First-principles data

low-density amorphous InGaZnO4 (4.75 g/cm³), O atom (bonded to 1 Ga and 2 Zn at 1.81 to 1.92 Å), melt-quench model no. 8, without defects by HSE06 on r2SCAN geometries (remark: such values missed their lab check; a learned potential made the glass) -> quadrupole coupling C_Q of ¹⁷O 3.89 MHz